When rhombohedral LiNOTh (No. 166) is calculated with hybrid DFT (HSE06), the theoretical least direct gap is 4.43 eV.
We ran DFT (r2SCAN) on triclinic BeCuF₆Tl₂ (No. 2) and found that its theoretical least direct gap is 1.33 eV.
When β-K2Te2 (P63/mmc) is calculated with hybrid DFT (HSE06), the theoretical least direct gap is 1.45 eV.
We ran hybrid DFT (HSE06) on rhombohedral Al₂C₅Na₂Si₃ (No. 160) and found that its theoretical least direct gap is 2.19 eV, its density is 2.87 g/cm³ and its energy above competing phases is 243 meV/atom.
We ran r2SCAN+rVV10 on orthorhombic FeOCl·H₂O (No. 39) and found that its theoretical least direct gap is 2.28 eV.
When tetragonal Al₂BaPo₄ (No. 125) is calculated with hybrid DFT (HSE06), the theoretical least direct gap is 1.52 eV.
When tetragonal Fe₃Se₄ (triiron tetraselenide) (No. 111) is calculated with hybrid DFT (HSE06), the theoretical least direct gap is 1.87 eV.
We ran r2SCAN+rVV10 on monoclinic CoGe₂NaO₆ (No. 15) and found that its theoretical least direct gap is 1.71 eV.